DFT results

LiCr₃O₈ (space group Pnnm), neutral Oᵢ, 48-atom cell, from the pure elements
functional: r2SCAN
remark: not the ground state
formation enthalpy: 1.64 eV

ordered Sn₀.₂₅Ge₀.₃₇₅Si₀.₃₇₅ (space group P1), neutral V_{Ge} (next to 2 Ge and 2 Si), 32-atom cell, from the pure elements
functional: PBE
remark: doubtful: it includes the strain energy of another functional's geometry
formation enthalpy: 1.37 eV